Computed values

Formula, Space group, System, Functional, Remark, Result
In₂C₃N₆, C2/m, -1.5% uniaxial strain along [100], B3LYP, -, theoretical lowest direct band-gap energy E_dir 3.302 eV
CaZnO₂, P4/mmm, -, DFT (LDA), doubtful: the cell and its end members may not have kept one structure, CaO–ZnO mixing energy (Fm3̄m endmembers as reference) 115.0 meV per atom
YGaF₆, Fm3̄m, -, DFT-r2SCAN, -, average volume per atom 17 Å³ per atom
AuAlSe₂, P2/c, -, SevenNet-0 (machine-learned potential), -, shear modulus (VRH average) 17.20 GPa; isotropic Young's modulus in the Voigt–Reuss–Hill (VRH) scheme 46.30 GPa; maximum phonon frequency at Γ (simulation cell) 318.0 1/cm; ν_VRH 0.346; polycrystalline longitudinal sound velocity 3.247 km/s; polycrystalline transverse sound velocity 1.576 km/s
Ca₄BiTe₂Br, I4/mmm, -, GAM, doubtful, average ε∞ 7.283; directionally averaged long-wavelength refractive index 2.699
Ta8MnMo, P-1, -, v2-sregTM, -, theoretical VBM–CBM gap 0.0 eV
Zr₃BC₃, P4/mmm, -, DFT-r2SCAN, -, average volume per atom 12 Å³ per atom
AlBN₂, P4̄m2, +1% biaxial strain in the (001) plane, DFT (LDA), -, strain energy 2.480 meV per atom; ⟨σ∥⟩ (tension positive) 5.116 GPa
Sc3SiO, P4/mbm, -, MS-B86bl, -, average volume per atom 16 Å³ per atom
ordered NbSe₁.₂₅S₀.₂₅Te₀.₅, P1, -, r2SCAN+D3(BJ), -, average volume per atom 23 Å³ per atom
ordered In₀.₇₅Ga₀.₂₅P₀.₅Sb₀.₅, Cm, at 3 GPa, MACE-MPA-0 (machine-learned potential), -, average volume per atom 28 Å³ per atom
NaInGeO₄, I4̄, -, MACE-MPA-0 (machine-learned potential), -, bulk modulus 48 GPa